Simulation summary

| Formula | Symmetry | Case | observed | Functional | Result |
|---|---|---|---|---|---|
| NaTaNb2O5F6 | C2/c | - | - | r2SCANh | net magnetization 0.00 μB/atom |
| MoSb2O6 | Fmm2 | - | - | r2SCAN+U | density 5.55 g/cm³; formation energy with respect to competing phases 58 meV/atom |
| SbScTe3 | R3m | - | - | r2SCAN+rVV10 | ΔHf -0.77 eV/atom |
| La3O7V | Cm | - | - | r2SCAN meta-GGA | average volume per atom 14.9 Å3/atom |
| GaNiTa | F-43m | - | - | r2SCAN meta-GGA | shear modulus G 102 GPa; tensile modulus 257 GPa |
| BaMn3 | P63/mmc | - | - | r2SCAN meta-GGA | density 4.55 g/cm³; formation energy with respect to competing phases 304 meV/atom; E_coh 2.63 eV/atom; DOS at EF 1.12 per eV per atom |
| Hf4Ta8BiSb2As | Pmm2 | - | - | GGA-PBEsol | ΔHf -0.28 eV/atom |
| Ga3Sb4V | P-43m | start: r²SCAN | - | DFT (r2SCAN) | band gap of the r2SCAN starting point for G0W0 0.78 eV |
| GeMnO6Sc2 | R3 | - | - | r2SCAN+U | bulk modulus B 190 GPa |
| full-Heusler AlFe2Ta | - | - | - | r2SCAN meta-GGA | average volume per atom 12.6 Å3/atom |
| Be7MgTe8 | P213 | - | - | r2SCAN+rVV10 | ΔHf -0.50 eV/atom |
| F2NNb | I4cm | - | - | r2SCAN meta-GGA | shear modulus G 35 GPa; tensile modulus 66 GPa |
| C2Mg2O3Ti3 (0001) surface | R-3m | - | - | r2SCAN meta-GGA | work function 4.11 eV |
| ordered Hf0.5Zr0.5N | R-3m | - | - | GGA-PBEsol | electron-phonon resistivity at 300 K 12.5 μΩ cm |
| HfSi2 (311) surface | Fddd | - | - | r2SCAN meta-GGA | surface energy σ 1.79 J m⁻² |
| ordered Cd0.5Zn0.5Sb | P21/c | - | - | r2SCAN's bands fitted to HSE06's (with spin-orbit coupling) | energy gap Eg of the band structure used, at the HSE06+SOC level 0.44 eV |
| Cu3I5TeZr | Cm | - | - | r2SCAN+rVV10 | average volume per atom 31.1 Å3/atom |
| BiCuTe2 | P3m1 | temperature: 300, bands: hse06, carriers: holes, doping: 19 | - | strained cells' levels (r2SCAN, without spin-orbit coupling) | hole deformation potential Ξh 2.1 eV |
| Be2W | Fd-3m | - | Be2W (P63/mmc): density = 10.744 g/cm³ (X-ray density) | r2SCAN meta-GGA | density 10.77 g/cm³; formation energy with respect to competing phases -101 meV/atom; E_coh 5.51 eV/atom; DOS at EF 0.10 per eV per atom |
| BaCdHgSb2 | Pnma | temperature: 600, bands: hse06, carriers: electrons, doping: 19 | - | r2SCAN's bands fitted to HSE06's (with spin-orbit coupling) | energy gap Eg of the band structure used, at the HSE06+SOC level 0.18 eV |
| IrSiTa | F-43m | temperature: 300 | - | Boltzmann equation in r2SCAN | avg. lattice thermal conductivity (LTC) at 300 K with the r2SCAN meta-GGA 49.4 W m⁻¹ K⁻¹; lattice thermal conductivity along the least conductive direction at 300 K (BTE, r2SCAN) 49.43 W m⁻¹ K⁻¹; ratio of maximum to minimum directional lattice thermal conductivity at 300 K from the Boltzmann transport equation with the r2SCAN functional 1.00; average frequency-normalised phonon linewidth at 300 K (Boltzmann transport, r2SCAN) 0.27 %; ratio of coherence conductivity κc to total lattice thermal conductivity κL at 300 K (BTE with the r2SCAN functional) 0.39 % |
| Ga2K3N3 | Cmcm | - | - | r2SCAN meta-GGA | largest atomic magnetic moment 0.38 μ_B; magnetization 0.00 T; magnitude of the spin polarization at the Fermi level 0.00 %; energy change from FM to the most stable non-FM ordering -20 meV per magnetic atom |
| Ca3N | R-3c | - | - | r2SCAN meta-GGA | ΔHf -0.64 eV/atom |
| Fe3Pd | Fm-3m | start: r²SCAN | - | G₀W₀@r2SCAN | G0W0 electron lifetime at 2 eV 2.8 fs; λ_IMFP of electrons at an energy of 2 eV (G0W0) 0.7 nm; G0W0 quasiparticle lifetime of holes 2 eV below the Fermi level 8.1 fs; hole IMFP at 2 eV (G0W0) 2.0 nm; λ_IMFP of electrons at an energy of 5 eV (G0W0) 0.9 nm; ratio of majority-spin to minority-spin electron inelastic mean free paths at 2 eV (G0W0) 46.2 |